Computed values

Task: estimate the r2SCAN result for a Ga atom (bonded to 5 O; to 6 O without the defect; 2.26 Å from the defect) at an O vacancy holding two H (charge +2; as one H on metal and a hydroxyl; the missing O was bonded to 2 In, 1 Ga and 1 Zn; nearest metals In at 2.0 Å, Zn at 2.1 Å, Ga at 2.3 Å, In at 2.8 Å and Zn at 3.2 Å) in amorphous-phase InGaZnO<sub>4</sub> (remark: not checked against measurements; a learned potential made the glass; without the cell's charged background, about 0.2 eV higher per unit of positive charge; with the core hole its sign may differ).
Answer: initial-state Ga 1s binding-energy shift (relative to its element's mean in the defect-free film) 0.07 eV and initial-state Ga 1s binding-energy shift (relative to the same atom without the defect) 0.53 eV